{"formula": "UCuGa", "sg": "P6_3mc", "xc": "r2SCAN", "maximum local magnetic moment [μ_B]": 2.19, "saturation magnetisation μ_0M_s [T]": 0.00, "magnitude of the spin polarization at the Fermi level [%]": 0.0, "energy gain of the FM state over the most stable alternative spin configuration [meV per magnetic atom]": -68}
{"formula": "CrF2", "sg": "P4_2/mmc", "xc": "r²SCAN+U", "maximum local magnetic moment [μ_B]": 2.90, "saturation magnetisation μ_0M_s [T]": 0.00, "energy gain of the FM state over the most stable alternative spin configuration [meV per magnetic atom]": -134, "measured": "CrF2 (distorted rutile, P21/c): ordered moment = 4 μB (for Cr)"}
{"formula": "Fe3VO6", "sg": "Pc", "xc": "r²SCAN+U", "maximum local magnetic moment [μ_B]": 3.89, "saturation magnetisation μ_0M_s [T]": 0.00, "energy gain of the FM state over the most stable alternative spin configuration [meV per magnetic atom]": -205}
{"formula": "ThMnB4", "sg": "Cmmm", "xc": "r2SCAN", "maximum local magnetic moment [μ_B]": 2.49, "saturation magnetisation μ_0M_s [T]": 0.00, "magnitude of the spin polarization at the Fermi level [%]": 0.0, "energy gain of the FM state over the most stable alternative spin configuration [meV per magnetic atom]": -5}